{"compound": "GdSH", "space_group": "P4/nmm", "system": "at 4 GPa", "method": "DFT (PBEsol)", "lattice constant a [Å]": 3.734, "c lattice constant [Å]": 6.275, "theoretical density [g cm⁻³]": 7.224, "⟨d_NN⟩ [Å]": 2.449, "minimum first-shell distance around S [Å]": 2.756, "maximum first-shell S–neighbour separation r_max [Å]": 2.829}
{"compound": "γ-Cu3Sn", "space_group": "Fm-3m", "method": "DFT (r2SCAN)", "lattice constant a [Å]": 6.087, "theoretical density [g cm⁻³]": 9.111, "⟨d_NN⟩ [Å]": 2.636, "minimum first-shell distance around Sn [Å]": 2.636, "maximum first-shell Sn–neighbour separation r_max [Å]": 2.636, "experiment": "a = 6.117 Å (D0_3); Cu3Sn (orthorhombic Cu3Ti type, Pmmn): density 8.9 g/cm³"}
{"compound": "CrCo4Ga3", "space_group": "P4/mmm", "system": "at 16 GPa", "method": "DFT (PBEsol)", "lattice constant a [Å]": 2.779, "c lattice constant [Å]": 11.04, "theoretical density [g cm⁻³]": 9.672, "⟨d_NN⟩ [Å]": 2.395, "minimum first-shell distance around Cr [Å]": 2.373, "maximum first-shell Cr–neighbour separation r_max [Å]": 2.373}
{"compound": "orthorhombic carbon ditelluride", "space_group": "#60", "system": "(001) biaxial strain, ε = +2.4%", "method": "HSE06+D3", "lattice constant a [Å]": 6.777, "lattice parameter b [Å]": 8.791, "c lattice constant [Å]": 8.041, "theoretical density [g cm⁻³]": 3.705, "⟨d_NN⟩ [Å]": 1.895, "minimum first-shell distance around Te [Å]": 1.895}
{"compound": "trigonal CoFe2", "space_group": "#164", "method": "DFT (PBEsol)", "lattice constant a [Å]": 3.954, "c lattice constant [Å]": 2.435, "theoretical density [g cm⁻³]": 8.591, "⟨d_NN⟩ [Å]": 2.420, "minimum first-shell distance around Co [Å]": 2.420, "maximum first-shell Co–neighbour separation r_max [Å]": 2.435}
{"compound": "trigonal Ga3Ge2NbO14Sr3", "space_group": "#150", "method": "hybrid DFT (HSE06)", "lattice constant a [Å]": 8.415, "c lattice constant [Å]": 5.121, "theoretical density [g cm⁻³]": 4.940, "⟨d_NN⟩ [Å]": 1.890}
{"compound": "tetragonal In5LaRe", "space_group": "#123", "method": "DFT (PBEsol)", "lattice constant a [Å]": 4.734, "c lattice constant [Å]": 7.510, "theoretical density [g cm⁻³]": 8.873, "⟨d_NN⟩ [Å]": 2.926}
{"compound": "triclinic C12H16Cl2AuN4O2", "space_group": "#2", "method": "r2SCAN+D3(BJ)", "lattice constant a [Å]": 3.792, "lattice parameter b [Å]": 7.926, "c lattice constant [Å]": 12.43, "theoretical density [g cm⁻³]": 2.321, "⟨d_NN⟩ [Å]": 1.243, "minimum first-shell distance around Cl [Å]": 2.520}
{"compound": "trigonal HfNbPtS6", "space_group": "#156", "system": "(0001) biaxial strain, ε = -4.5%", "method": "r2SCAN+D3(BJ)", "lattice constant a [Å]": 3.355, "c lattice constant [Å]": 17.49, "theoretical density [g cm⁻³]": 6.415, "⟨d_NN⟩ [Å]": 2.434, "minimum first-shell distance around Nb [Å]": 2.468, "maximum first-shell Nb–neighbour separation r_max [Å]": 2.468}
{"compound": "orthorhombic As2CrMo", "space_group": "#26", "method": "DFT (r2SCAN)", "lattice constant a [Å]": 3.309, "lattice parameter b [Å]": 6.240, "c lattice constant [Å]": 5.844, "theoretical density [g cm⁻³]": 8.197, "⟨d_NN⟩ [Å]": 2.450, "minimum first-shell distance around Cr [Å]": 2.412}
{"compound": "tetragonal PtRhW6", "space_group": "#123", "method": "DFT (r2SCAN)", "lattice constant a [Å]": 3.962, "c lattice constant [Å]": 7.922, "theoretical density [g cm⁻³]": 18.71, "⟨d_NN⟩ [Å]": 2.794, "minimum first-shell distance around W [Å]": 2.792, "maximum first-shell W–neighbour separation r_max [Å]": 2.811}
{"compound": "trigonal Ag3IrPt4", "space_group": "#156", "system": "(0001) biaxial strain, ε = +1%", "method": "DFT (PBEsol)", "lattice constant a [Å]": 2.783, "c lattice constant [Å]": 18.58, "theoretical density [g cm⁻³]": 17.27, "⟨d_NN⟩ [Å]": 2.765, "minimum first-shell distance around Ag [Å]": 2.783, "maximum first-shell Ag–neighbour separation r_max [Å]": 2.884}
{"compound": "trigonal Pb2SrTe3", "space_group": "#164", "method": "hybrid DFT (HSE06)", "lattice constant a [Å]": 4.658, "c lattice constant [Å]": 11.40, "theoretical density [g cm⁻³]": 6.860, "⟨d_NN⟩ [Å]": 3.283}
{"compound": "orthorhombic Hg3Pb2S2Te3", "space_group": "#44", "system": "at 6 GPa", "method": "DFT (r2SCAN)", "lattice constant a [Å]": 4.184, "lattice parameter b [Å]": 5.842, "c lattice constant [Å]": 20.71, "theoretical density [g cm⁻³]": 9.600, "⟨d_NN⟩ [Å]": 2.845, "average Pb-site bond length (6 nearest neighbors) [Å]": 3.015}
{"compound": "tetragonal AuK5O2Pt", "space_group": "#123", "method": "DFT (r2SCAN)", "lattice constant a [Å]": 5.285, "c lattice constant [Å]": 9.133, "theoretical density [g cm⁻³]": 4.033, "⟨d_NN⟩ [Å]": 2.553}
{"compound": "monoclinic PtS8TiZr2", "space_group": "#10", "system": "uniaxially strained by +1.2% along [010]", "method": "HSE06+D3", "lattice constant a [Å]": 6.130, "lattice parameter b [Å]": 3.603, "c lattice constant [Å]": 11.61, "theoretical density [g cm⁻³]": 4.417, "⟨d_NN⟩ [Å]": 2.471, "minimum first-shell distance around Ti [Å]": 2.454}